Calculated properties

When the etch step (*Si)GeBr3 + HF(g) + H2O(g) → *SiH + GeBr3F(g) + H2O(g) (HF breaking the last Ge-Si back bond, with H2O as the proton's relay) on Si(111):H (1 H per top Si) (lateral cell size: 1.15 nm²) is calculated with transition-state theory on HSE06-D3(BJ)//r2SCAN+rVV10 with a ωB97M-V cluster correction (remark: r2SCAN+rVV10 missed its lab check on barriers), the log10 of the rate constant in s⁻¹ for reaction from the adsorbed state at 25 °C is -39.8, the log10 of the rate constant in s⁻¹ for reaction from the adsorbed state at 250 °C is -18.1 and the log10 of the rate constant in s⁻¹ for reaction from the adsorbed state at 600 °C is -6.5.
When the reaction O-H* + Si(nPr)Cl3 → O-Si(nPr)Cl2* + HCl (first ligand exchange) on a-SiO2 with 4.1 OH/nm² (1.45 nm² simulation cell) is calculated with transition-state theory on HSE06-D3(BJ)//r2SCAN+rVV10 (remark: r2SCAN+rVV10 missed its lab check on barriers; a higher saddle may lie on the way; one patch of a glass that a learned potential made), the log10 of the rate constant in s⁻¹ from the adsorbed state at 300 °C is -0.7 and the log10 of the rate constant in s⁻¹ from the adsorbed state at 400 °C is 1.1.